First-principles data

TASK run on ScPdGa [P-62m], (10-10) face, 18.9 Å film finished: work function = 3.27 eV